Simulation summary

formula & symmetry & case & functional & lowest optical phonon at the zone centre (negative if imaginary) [cm⁻¹] \\
\hline
BaOSZn & P6₃mc & - & SevenNet-l3i5 (machine-learned potential) & 45.36 \\
Ti3V3Al2C4 & P-3m1 & - & PET-MAD-S 1.6 (machine-learned potential) & 82.20 \\
Hf₃Nb₅Ru₄ & I4/mmm & -2% uniaxial deformation along [001] & r2SCAN meta-GGA & 77.22 \\
Y3GaN & Pm-3m & - & SevenNet-0 (machine-learned potential) & 68.26 \\